Formula; Space group; Theory; Enthalpy of formation [eV per atom]
AgPt2Nb; No. 123; PET-OMat-S (machine-learned potential); -0.3
LaScRh; P4/nmm; r²SCAN; -0.7
AuTa; No. 123; RPA@r²SCAN; 0.0
GaTiMg2; No. 123; HSE06; -0.1
Cd5CaP4; No. 164; LDA; -0.3
CaLuS2; P4/mmm; r²SCAN; -2.2
W2SiGe; No. 65; r²SCAN; 0.4
InCs2As; No. 38; RPA@r²SCAN; -0.4
Zn4SiGe3N8; No. 1; r²SCAN; -0.5
Ga3CuSr; No. 107; MACE-MPA-0 (machine-learned potential); -0.4
Al2PdIr2FeTi2; No. 115; MACE-MPA-0 (machine-learned potential); -0.8
HgMg6Se3Te4; No. 160; HSE06; -1.1
SrCuSi; P63/mmc; LDA; -0.4
Ga2PdRh3; No. 10; HSE06; -0.6
Ni6TiP4; No. 187; PBEsol; -0.7
Nb4N4S3O; No. 1; LDA; -1.2